r2SCAN+rVV10 run on Au3 Pd3 Sn2 (Pmm2), (001) in-plane biaxial strain of -0.8% finished: density of electronic states g(E) within roughly 0.2 eV on either side of the Fermi level = 0.376 states/eV per atom
DFT-LDA run on Si2 Ta1 Zr1 (Cmmm) (remark: doubtful) finished: density of electronic states g(E) within roughly 0.2 eV on either side of the Fermi level = 0.478 states/eV per atom
r2SCAN+rVV10 run on ordered TiTa0.5Nb0.5Ru2 (P4/mmm), +1% [110] uniaxial strain (remark: doubtful) finished: density of electronic states g(E) within roughly 0.2 eV on either side of the Fermi level = 0.769 states/eV per atom
r²SCAN run on Cu3Au-type Pt3Ni (remark: not the ground state) finished: density of electronic states g(E) within roughly 0.2 eV on either side of the Fermi level = 1.404 states/eV per atom, DOS spin polarization near E_F = -41.52 %, largest local magnetic moment (spin contribution) = 1.044 μ_B
GGA-PBE run on Hf1 N4 V1 Zr2 (Pmm2), +1.2% [010] uniaxial strain finished: density of electronic states g(E) within roughly 0.2 eV on either side of the Fermi level = 0.430 states/eV per atom, DOS spin polarization near E_F = 16.07 %, largest local magnetic moment (spin contribution) = 1.445 μ_B, energy relative to the unstrained structure = 2.390 meV atom⁻¹, applied uniaxial stress (σ > 0 for tension) = 5.719 GPa
DFT-LDA run on ZrHf2C2N (P3m1) finished: density of electronic states g(E) within roughly 0.2 eV on either side of the Fermi level = 0.170 states/eV per atom
rev-vdW-DF2 run on N2 Si1 Zn1 (P-6m2), under an applied pressure of 3 GPa finished: density of electronic states g(E) within roughly 0.2 eV on either side of the Fermi level = 0.399 states/eV per atom, ⟨v_F⟩ = 3.526 10⁵ m/s
GGA-PBE run on Cu1 Ti1 (P6_3/mmc) finished: density of electronic states g(E) within roughly 0.2 eV on either side of the Fermi level = 1.506 states/eV per atom, ⟨v_F⟩ = 1.587 10⁵ m/s, DOS spin polarization near E_F = -41.40 %, elastic stiffness constant C11 = 108.8 GPa, elastic stiffness constant C12 = 113.0 GPa, elastic stiffness constant C13 = 83.64 GPa
GGA-PBEsol run on Ag1 Al2 Co1 (P4mm) finished: density of electronic states g(E) within roughly 0.2 eV on either side of the Fermi level = 0.453 states/eV per atom, ⟨v_F⟩ = 4.443 10⁵ m/s, DOS spin polarization near E_F = -14.76 %, largest local magnetic moment (spin contribution) = 0.753 μ_B
GGA-PBE run on FeRe2CSn (P4/mmm) (remark: not the ground state) finished: density of electronic states g(E) within roughly 0.2 eV on either side of the Fermi level = 0.885 states/eV per atom, DOS spin polarization near E_F = -36.09 %, largest local magnetic moment (spin contribution) = 1.354 μ_B
GGA-PBE run on B2 Fe1 Mn1 (P2_1/m) finished: density of electronic states g(E) within roughly 0.2 eV on either side of the Fermi level = 0.502 states/eV per atom, DOS spin polarization near E_F = -52.84 %, largest local magnetic moment (spin contribution) = 1.637 μ_B
DFT-LDA run on MnP-type NiSi (Pnma), +3.38% shear strain between [100] and [010] finished: density of electronic states g(E) within roughly 0.2 eV on either side of the Fermi level = 0.291 states/eV per atom
optB86b-vdW run on Ge2 Pb1 Si1 (P3m1) finished: density of electronic states g(E) within roughly 0.2 eV on either side of the Fermi level = 0.227 states/eV per atom, ⟨v_F⟩ = 4.367 10⁵ m/s
WC run on MnFePtPd (Cmmm) finished: density of electronic states g(E) within roughly 0.2 eV on either side of the Fermi level = 0.989 states/eV per atom, DOS spin polarization near E_F = -38.48 %, largest local magnetic moment (spin contribution) = 3.482 μ_B
WC run on zincblende VN (F-43m) finished: density of electronic states g(E) within roughly 0.2 eV on either side of the Fermi level = 1.076 states/eV per atom, ⟨v_F⟩ = 2.347 10⁵ m/s, ΔE relative to the B1 phase = 193.0 meV atom⁻¹
vdW-DF2 run on 1T-RhTe2 (P-3m1) (remark: doubtful: it relaxed to a cell whose proportions differ from the given one's by over 8%) finished: density of electronic states g(E) within roughly 0.2 eV on either side of the Fermi level = 0.692 states/eV per atom, ⟨v_F⟩ = 4.570 10⁵ m/s
rSCAN run on HfTe2 (P-3m1) finished: density of electronic states g(E) within roughly 0.2 eV on either side of the Fermi level = 0.232 states/eV per atom, ⟨v_F⟩ = 4.765 10⁵ m/s
PBE+SOC run on CsCl-type RuSi (Pm-3m) finished: density of electronic states g(E) within roughly 0.2 eV on either side of the Fermi level = 0.117 states/eV per atom
GGA-PBE run on Au4 Li1 (R-3m) finished: density of electronic states g(E) within roughly 0.2 eV on either side of the Fermi level = 0.282 states/eV per atom
GGA-PBEsol run on N2 Nb1 Ti1 (P4/mmm), with the lattice vectors of HfTiN2 finished: density of electronic states g(E) within roughly 0.2 eV on either side of the Fermi level = 0.488 states/eV per atom, ⟨v_F⟩ = 7.546 10⁵ m/s, G_VRH = 152.7 GPa, E_Hill = 382.1 GPa, elastic stiffness constant C11 = 449.8 GPa, elastic stiffness constant C12 = 205.8 GPa
GGA-PBEsol run on Ir3Ag3Sb2 (P4mm) finished: density of electronic states g(E) within roughly 0.2 eV on either side of the Fermi level = 0.475 states/eV per atom
GGA-PBEsol run on hcp Cu (P6_3/mmc), hcp (A3) input geometry finished: density of electronic states g(E) within roughly 0.2 eV on either side of the Fermi level = 0.340 states/eV per atom, ⟨v_F⟩ = 9.401 10⁵ m/s
r²SCAN run on Al1 As1 C2 Ti4 (P-6m2), +2% [1-100] uniaxial strain finished: density of electronic states g(E) within roughly 0.2 eV on either side of the Fermi level = 0.505 states/eV per atom, energy relative to the unstrained structure = 2.733 meV atom⁻¹, applied uniaxial stress (σ > 0 for tension) = 3.787 GPa
GGA-PBEsol run on Co4 Mn1 Ni3 (P-4m2), (100) in-plane biaxial strain of +3% finished: density of electronic states g(E) within roughly 0.2 eV on either side of the Fermi level = 0.984 states/eV per atom, DOS spin polarization near E_F = -44.15 %, largest local magnetic moment (spin contribution) = 3.106 μ_B, mean in-plane stress (negative in compression) = 6.550 GPa